DFT results

Calculations on substitutional Au on the Si site at the interstitial-type Frank partial dislocation in elemental silicon (space group Fd-3m, No. 227) (Burgers vector 1/3⟨111⟩, line along ⟨110⟩, fault plane (111), core structure: 5/7 ring, with every atom fourfold, one defect per 15.4 Å of line) with HSE06 on r²SCAN geometries (remark: the same calculation in r2SCAN missed its lab check) yield an E_b to the dislocation (E_b > 0 attractive), E_F − E_VBM = 0.19 eV of 1.72 eV and an E_b to the dislocation (E_b > 0 attractive), E_F − E_VBM = 0.8 eV of 2.28 eV.